## Zr₆GaTe₂ (P6̄2m, #189)
PBEsol results
mean atomic volume: 21.2 Å^3/atom